First-principles data

Compound, Case, Method, Remark, Bader charge on the reacting N atom in the transition state [e], Bader charge on the reacting H atom in the transition state [e], Bader charge on the reacting Hf atom in the transition state [e], Bader charge on the reacting C atom in the transition state [e]
amorphous Si3N4 surface with 4.3 NH2 nm⁻² and 4.3 NH nm⁻², "reaction N-H* + Hf(MeCp)2Me2 → N-Hf(MeCp)2Me* + CH4 (Hf(MeCp)2Me2 = dimethylbis(methylcyclopentadienyl)hafnium), 2.33 nm² supercell", r2SCAN+rVV10, one patch of a glass that a learned potential made; the slab has a lower form, -1.77, 0.36, 2.20, -0.40